Computed values

Q: What does r2SCAN+U give for MnCuAsO6 [P-31c]?
A: The site moments (Cu) is -0.96 μB, the site moments (Mn) is 2.50 μB and the site moments (O) is -0.15 μB.

Q: What does HSE06 give for Cs2SiH5F [I4mm]?
A: The calculated band gap is 4.00 eV.